DFT results

BaIrAl₆ (space group P4/mmm) by DFT-r2SCAN → enthalpy of formation -0.46 eV per atom
K₃FeF₆ (space group Fm3̄m) by r2SCAN+U → electron effective mass m_n* (density of states) 48 m₀, N_c at 300 K 8.3e+21 cm⁻³, ΔE to next CB (same spin) 0.00 eV, DOS effective mass m*_DOS (holes) 39 m₀, effective DOS N_v (T = 300 K) 6e+21 cm⁻³, separation of the two highest valence bands in the VBM spin channel 0.00 eV
BaMgGaAl₂ (space group Imm2) by DFT-r2SCAN → ρλ product along the least favorable axis 32.5 ×10⁻¹⁶ Ω m²
C₁₄H₁₄N₄O₃S (space group P2₁) by r2SCAN+rVV10 → principal EFG component V_zz at the S site 20.3 ×10²¹ V/m², S quadrupolar asymmetry parameter η_Q 0.88, unsigned quadrupole coupling constant (QCC) of S 34.1 MHz, maximum sulfur nuclear quadrupole resonance (NQR) frequency 19.1 MHz
Ca₂Al₂Ge₃ (space group C2/m) by DFT-r2SCAN → average Bader charge of Ca 1.40 e, average Bader charge of Al 1.65 e, average Bader charge of Ge -2.03 e
Rb₃NaFe₂Cl₈ (space group C2/m) by r2SCAN+U+rVV10 shifted to the HSE06 gap → direct absorption onset at α = 1 μm⁻¹ 3.95 eV, theoretical absorption onset relative to the band gap 0.24 eV, direct absorption onset at α = 10 μm⁻¹ 5.72 eV, α_dir(589 nm) 0.00 per μm, ideal solar cell efficiency η (thickness L = 0.5 μm, direct absorption) 0.1 %
Ba₂NAt (space group R3̄m) by DFT-HSE06 → theoretical VBM–CBM gap 1.96 eV
URh₆Pb (space group P4/mmm) by DFT-r2SCAN → wavelength of the dip in reflectivity 490 nm, dip reflectivity R_dip 58 %
YPt₅Al₂ (space group I4/mmm) by DFT-r2SCAN → Y 4d electron count per atom (filled states) 2.1, centre of gravity of the occupied Y 4d states with respect to the Fermi energy -3.59 eV, Pt 5d electron count per atom (filled states) 9.0, centre of gravity of the occupied Pt 5d states with respect to the Fermi energy -3.81 eV, Al 3p electron count per atom (filled states) 2.2, centre of gravity of the occupied Al 3p states with respect to the Fermi energy -5.27 eV
SrCaCu₂Ge₂ (space group P3̄m1) by DFT-r2SCAN → wavelength of the dip in reflectivity 670 nm, dip reflectivity R_dip 53 %
Rb2YPuSe4 (space group P2/m) by r2SCAN+rVV10 → onset of opposite-spin states below the top of the valence band 1.22 eV, absolute difference between majority- and minority-spin CBM energies 0.79 eV
BaAg₄Au₈ (space group I4/mmm) by DFT-r2SCAN → Ba-5d N(E_F) per eV per Ba atom 0.28, Ag-4d N(E_F) per eV per Ag atom 0.039, Au-5d N(E_F) per eV per Au atom 0.049
GeNb₃S₆ (space group P6₃/mcm) by DFT-r2SCAN → avg. Bader vol. (Ge) 17.2 Å3, avg. Bader vol. (Nb) 13.1 Å3, avg. Bader vol. (S) 23.6 Å3
L21 UNi₂In by DFT-r2SCAN → U-6d N(E_F) per eV per U atom 0.66, U-5f N(E_F) per eV per U atom 2.03, Ni-3d N(E_F) per eV per Ni atom 0.71, In-5s N(E_F) per eV per In atom 0.007, In-5p N(E_F) per eV per In atom 0.55
Cs2NpBr6 (space group Fm-3m) by DFT-HSE06 → theoretical E_g^dir 3.29 eV
PtGeS (space group Pca2₁) by r2SCAN shifted to the HSE06 gap → refractive index along the a axis at 589 nm 5.09, refractive index along the b axis at 589 nm 4.92, refractive index n_c at 589 nm 5.08
Li2FeGaO4 (space group P2/m) by r2SCAN+U → net magnetization 0.00 Bohr magnetons per atom
Ca2RhZn6 (space group P-3m1) by DFT-r2SCAN → interband imaginary permittivity ε″ at 3 eV 9.0, interband imaginary permittivity ε″ at 5 eV 3.6
K₂NaCaCl₅ (space group Cmc2₁) by r2SCAN+rVV10 → shortest Na–Cl distance 2.57 angstrom, shortest Ca–Cl distance 2.69 angstrom, shortest K–Cl distance 3.02 angstrom
Th(NO3)2(OH)2·2H2O (space group C2/c) by r2SCAN+rVV10 → H 1s electron count per atom (filled states) 0.3, VBM-referenced center of mass of the occupied H 1s partial DOS -6.02 eV, O 2p electron count per atom (filled states) 4.6, VBM-referenced center of mass of the occupied O 2p partial DOS -2.75 eV
BaCa₅Mg₄ (space group P4/mmm) by DFT-r2SCAN → wavelength of the dip in reflectivity 500 nm, dip reflectivity R_dip 55 %
Ba₂CaC₆O₆N₆ (space group R3̄) by r2SCAN shifted to the HSE06 gap → index of refraction at 589 nm for light polarized perpendicular to the c-axis 1.96, refractive index n_c at 589 nm 1.62
CoNi₄Cu (space group P4/mmm) by DFT-r2SCAN → reflectance at 450 nm 64 %, reflectance at 550 nm 66 %, reflectance at 633 nm 67 %, reflectance at 650 nm 68 %
TiPd₆Au₂ (space group C2/m) by DFT-r2SCAN → atomic volume 15.4 Å³/atom